{"compound": "zirconium vanadium antimonide (ZrVSb)", "space_group": "I4/mmm", "method": "DFT (LDA)", "remark": "doubtful: it includes the strain energy of another functional's geometry", "formation energy from the elements [eV/atom]": -0.5}
{"compound": "copper gold telluride (CuAuTe2)", "space_group": "P3m1", "method": "SevenNet-l3i5 (machine-learned potential)", "remark": "without LO-TO splitting", "highest optical phonon frequency at Γ [cm⁻¹]": 168}
{"compound": "LiSbTe2", "space_group": "R-3m", "method": "DFT-r2SCAN", "mass density [g/cc]": 5.557, "nearest-neighbor distance averaged over all atoms [Å]": 3.051, "length of lattice vector a [Å]": 4.325, "unit cell dimension c [Å]": 21.24, "average Li-site bond length (6 nearest neighbors) [Å]": 3.042}
{"compound": "tetragonal CHN", "system": "at 6 GPa", "method": "rVV10", "frequency of the lowest Γ-point optical mode (negative values denote imaginary frequencies) [cm⁻¹]": 316.7}